Simulation summary

the (100) 180° DW in polar Pca21-phase HfO2 (with the tetragonal pattern reversed and the polar layers shifted by half a cell) was studied in r2SCAN+rVV10, where its mean bond distance around Hf atoms in the domain interior equals 2.143 Å, its Hf mean bond length (domain wall) equals 2.175 Å and its ⟨d(Hf)⟩, saddle point of wall motion equals 2.175 Å.
the (010) 180° DW in polar Pca21-phase Hf0.5Zr0.5O2 (with the tetragonal pattern reversed and the polar layers in register, which is locally Pbca, cations ordered in planes that alternate along c, at +1% biaxial strain across the polar axis) was studied in r2SCAN+rVV10, where its mean bond distance around Hf atoms in the domain interior equals 2.154 Å, its mean bond distance around Zr atoms in the domain interior equals 2.169 Å, its Hf mean bond length (domain wall) equals 2.151 Å, its Zr mean bond length (domain wall) equals 2.167 Å, its ⟨d(Hf)⟩, saddle point of wall motion equals 2.143 Å and its ⟨d(Zr)⟩, saddle point of wall motion equals 2.158 Å.